Calculated properties

Formula & Space group & Theory & Volume [Å3/atom] \\
\hline
trigonal Cu$_{2}$InSe$_{2}$S & P$\bar{3}$m1 & hybrid DFT (HSE06) & 23 \\